Calculated properties

1. Li2Ga2SiS6 (space group Cc): DFT (LDA) effective mass of electrons 0.44 mₑ
2. Ag2ZnSiSSe3 (space group Cc): DFT-PBEsol effective mass of electrons 0.10 mₑ
3. BiAsSe₂Te (space group R3̄m): rev-vdW-DF2 effective mass of electrons 0.10 mₑ
4. C₄H₄N₈ (space group P2₁/c), at 4 gigapascals: PBEsol+D3(BJ) effective mass of electrons 1.33 mₑ
5. Na2CdSnSe4 (space group I-4): DFT-PBEsol effective mass of electrons 0.21 mₑ
6. Cd₂ZnSSe₂ (space group Cmc2₁), uniaxial strain ε = +1.2% along [100]: vdW-DF-cx effective mass of electrons 0.10 mₑ
7. PbCdSeTe (space group P4̄m2): DFT-PBEsol effective mass of electrons 0.26 mₑ
8. CsTlNaYCl₆ (space group F4̄3m): DFT (LDA) effective mass of electrons 0.53 mₑ